Within r2SCAN molecular dynamics, the recoil ejection of Al from the surface of clean (10-10) surface of AlN (kick 25° from the outward normal at a random open azimuth to the Al atom, which has 3 Al-N bonds to the surface and lies 0.21 Å below the highest atom, 0.93 nm² cell at 0 K, one trajectory after a recoil of 15.51 eV) is found to have a kinetic energy of the Al along the normal (at 55.62 fs) of 2.30 eV, a kinetic energy of the Al along the normal (at 67.84 fs) of 1.66 eV and a kinetic energy of the Al along the normal (at 83.01 fs) of 1.22 eV.